Computed values

perovskite SrTiO3 with 1 Zr for Ti in 4 formula units, (110) film at 0% biaxial strain, space group P1, pseudocubic axes a ≤ b, single domain at 0 K and fixed strain; r2SCAN+rVV10 with PBEsol's Born charges and ε∞ (remark: this method missed its lab check; for one orientation of the dopants; seems to include a switch that may be irreversible; the cell is polar, so this may be a frozen ferroelectric's response; r2SCAN+rVV10 missed a lab check of how strain shifts anatase's soft mode; omits the quantum motion that keeps real SrTiO3 non-polar); polarization induced by 1 MV/cm (normal to the film, in the softer sense): 33.77 μC/cm²; energy density stored at 1 MV/cm (normal to the film, in the softer sense): 7.01 J/cm³
BaTiO3 (perovskite), (110) film clamped to the lattice of SrRuO3, space group Amm2, pseudocubic axes a ≤ b, single domain at 0 K and fixed strain; r2SCAN+rVV10 with PBEsol's Born charges and ε∞ (remark: this method missed its lab check; the cell is polar, so this may be a frozen ferroelectric's response; r2SCAN+rVV10 missed a lab check of how strain shifts anatase's soft mode); polarization induced by 1 MV/cm (normal to the film, in the softer sense): 3.29 μC/cm²; energy density stored at 1 MV/cm (normal to the film, in the softer sense): 1.67 J/cm³
rutile TiO2 with 1 Al for Ti and 1 Ta for Ti in 8 formula units, lowest arrangement found, (110) film at -2% biaxial strain, space group Cm, the ideal rutile cell's axes a ≤ b, single domain at 0 K and fixed strain; r2SCAN+rVV10 with PBEsol's Born charges and ε∞ (remark: this method missed its lab check; for one orientation of the dopants; the cell is polar, so this may be a frozen ferroelectric's response; r2SCAN+rVV10 missed a lab check of how strain shifts anatase's soft mode; undoped rutile TiO2 comes out much too soft); polarization induced by 1 MV/cm (normal to the film, in the softer sense): 9.58 μC/cm²; energy density stored at 1 MV/cm (normal to the film, in the softer sense): 4.90 J/cm³
rutile phase of TiO2, commensurately strained (101) thin film on MoO2, film space group P1, ideal rutile frame, monodomain, mechanically clamped (constant strain), 0 K; DFT (PBEsol) (remark: the same calculation in r2SCAN+rVV10 missed its lab check; r2SCAN+rVV10 missed a lab check of how strain shifts anatase's soft mode; undoped rutile TiO2 comes out much too soft); polarization induced by 1 MV/cm (normal to the film, in the softer sense): 12.25 μC/cm²; energy density stored at 1 MV/cm (normal to the film, in the softer sense): 6.19 J/cm³
Ge-doped rutile TiO2 (1 Ge replacing Ti in 8 formula units), commensurately strained (101) thin film on MoO2, film space group P1, ideal rutile frame, monodomain, mechanically clamped (constant strain), 0 K; r2SCAN+rVV10 with PBEsol's Born charges and ε∞ (remark: this method missed its lab check; the cell is polar, so this may be a frozen ferroelectric's response; r2SCAN+rVV10 missed a lab check of how strain shifts anatase's soft mode; undoped rutile TiO2 comes out much too soft); polarization induced by 1 MV/cm (normal to the film, in the softer sense): 7.75 μC/cm²; energy density stored at 1 MV/cm (normal to the film, in the softer sense): 3.85 J/cm³
Mg-doped rutile TiO2 with 1 Mg replacing Ti and 1 O vacancy per 8 formula units, fully strained single-domain (110) epilayer on MoO2, lowest-energy configuration sampled, SG P1, axes as in ideal rutile, a ≤ b, at 0 K and constant strain; DFT (PBEsol) (remark: the same calculation in r2SCAN+rVV10 missed its lab check; for one orientation of the dopants; the cell is polar, so this may be a frozen ferroelectric's response; r2SCAN+rVV10 missed a lab check of how strain shifts anatase's soft mode; undoped rutile TiO2 comes out much too soft); polarization induced by 1 MV/cm (normal to the film, in the softer sense): 3.43 μC/cm²; energy density stored at 1 MV/cm (normal to the film, in the softer sense): 1.70 J/cm³
rutile phase of TiO2, (111) film at -3% biaxial strain, space group Cm, the ideal rutile cell's axes a ≤ b, single domain at 0 K and fixed strain; DFT-LDA (remark: the same calculation in r2SCAN+rVV10 missed its lab check; functionals disagree on how polar it is; seems to include a switch that may be irreversible; the cell is polar, so this may be a frozen ferroelectric's response; r2SCAN+rVV10 missed a lab check of how strain shifts anatase's soft mode; undoped rutile TiO2 comes out much too soft); polarization induced by 1 MV/cm (normal to the film, in the softer sense): 32.23 μC/cm²; energy density stored at 1 MV/cm (normal to the film, in the softer sense): 6.79 J/cm³
perovskite SrTiO3, (111) film at +0.5% biaxial strain, space group Cc, pseudocubic axes a ≤ b ≤ c, single domain at 0 K and fixed strain; r2SCAN+rVV10 with PBEsol's Born charges and ε∞ (remark: this method missed its lab check; functionals disagree on how polar it is; seems to include a switch that may be irreversible; the cell is polar, so this may be a frozen ferroelectric's response; its symmetry isn't settled; r2SCAN+rVV10 missed a lab check of how strain shifts anatase's soft mode; omits the quantum motion that keeps real SrTiO3 non-polar); polarization induced by 1 MV/cm (normal to the film, in the softer sense): 33.37 μC/cm²; energy density stored at 1 MV/cm (normal to the film, in the softer sense): 5.22 J/cm³